DFT results

Compound, Symmetry, Functional, Remark, top zone-centre optical mode [cm-1]
rhombohedral Ga2PSb, #166, PET-OMat-S (machine-learned potential), without LO-TO splitting, 174